Computed values

crystal  space group  case  functional  density of states within about 0.4 eV of the Fermi level [states/eV per atom]
ScRh6C2S2  Pm  +3% biaxial strain in the (100) plane, other dimensions held  PW91  0.612